compound & case & theory & remark & thermochemical threshold energy at 0 K [eV] \\
\hline
gas-phase ion-pair formation e⁻ + InMe3(thf) → InMe2(thf)⁺ + CH3⁻ + e⁻ & thf: tetrahydrofuran & r²SCAN-D4//ωB97X-D3(BJ) & not checked against measurements & 7.55 \\
gas-phase dissociative ionization e⁻ + La(SMe)3 → La(SMe)2⁺ + SMe + 2 e⁻ & - & PBE0-D3(BJ)//ωB97X-D3(BJ) & not checked against measurements & 9.02 \\
the gas-phase ion-pair formation e⁻ + Ta(OEt)5 → Ta(OEt)4⁺ + OEt⁻ + e⁻ & - & ωB97M-V//ωB97X-D3(BJ) & not checked against measurements & 7.20 \\
gas-phase dissociative electron attachment e⁻ + Ru(PhEt) → Ru⁻ + PhEt & PhEt: ethylbenzene & ωB97M-V//ωB97X-D3(BJ) & not checked against measurements; an atom's spin-orbit lowering may be too small & 1.00 \\